Calculated properties

Q: What does r2SCAN+rVV10 give for a hafnium dihydride (112)/beryllium sulfide (100) stack, lattice match 2 (remark: this method failed a lab check: work of separation)?
A: The work of separation is 1.84 J/m².

Task: estimate the r2SCAN+rVV10 result for F-43m AlAs(110) on F-43m CdS(110).
Answer: work of separation 1.62 J/m², shortest distance across 2.30 Å and interface dipole 0.118 eV